First-principles data

YNiGe3 (space group Cmmm) | DFT (PBEsol) | volume 18 Å³ per atom